| compound | space group | case | theory | result |
|---|---|---|---|---|
| KBaI2Br | Pmmm | at 1.5 GPa, started as Pmmm | BLYP+D3 | average volume per atom 45.7 Å³ per atom |
| Zn2Ga3AlO8 | R-3m | +1.8% shear strain between [1-100] and [0001] | DFT (PBEsol) | ΔE vs. the undeformed cell 0.821 meV per atom; shear stress τ 1.403 GPa |